Simulation summary

According to GGA-PBEsol, AgAl2Ti (P-6m2, No. 187) has a density of states within about 0.2 eV of the Fermi energy of 0.462 states/eV per atom, a mean carrier speed at the Fermi energy of 3.944 10⁵ m/s, a Voigt–Reuss–Hill shear modulus of 64.62 GPa, a Hill Young's modulus EH of 163.3 GPa, a C11 of 186.6 GPa and a C12 of 74.87 GPa. According to revPBE, ordered Mg0.5Zn0.5Se (P3m1, No. 156) has a hole effective mass (harmonic mean over directions) of 0.363 m_e, a Voigt–Reuss–Hill shear modulus of 18.10 GPa, a Hill Young's modulus EH of 47.92 GPa, a C11 of 70.27 GPa and a C12 of 35.11 GPa. According to GGA-PBEsol, WMo3 (P4/mmm) has a ħω_p (directional average) of 7.967 eV, a Drude plasma frequency for light polarized in the basal plane of 8.066 eV, a c-axis Drude plasma frequency of 7.764 eV, a direction-averaged ρλ of 6.684 10⁻¹⁶ Ω m², a basal-plane resistivity scaling figure of merit (ρ0λ) of 6.533 10⁻¹⁶ Ω m² and a ρλ along the c-axis of 7.007 10⁻¹⁶ Ω m². At the GGA-PBEsol level, Al2Cu (P-3m1, No. 164) shows a basal-plane ρe-ph at 300 K of 4.503 μΩ cm, a c-axis ρe-ph at 300 K of 8.509 μΩ cm, a λep of 0.280 and an electron MFP at 300 K of 19.70 nm. Experimentally, Al2Cu (I4/mcm) has a resistivity of 6 μΩ cm. Experimentally, Al2Cu (body-centered tetragonal, I4/mcm) has a resistivity of 8 μΩ cm. At the GLLB-SC level, rocksalt FLi (remark: doubtful: the pseudopotential, basis or grid may have caused an error) shows a hole effective mass (harmonic mean over directions) of 1.481 m_e. At the PBE+D3(BJ) level, alpha-Sn (Fd-3m) (at 1 GPa) shows a density of states within about 0.2 eV of the Fermi energy of 0.053 states/eV per atom. At the GGA-PBEsol level, Au3Cu (Pm-3m, No. 221) (in the unit cell of LiAu3) shows a bulk modulus K of 167 GPa. According to GGA-PBE, AgCu3I4 (P-43m, No. 215) has a formation enthalpy of -0.27 eV atom⁻¹.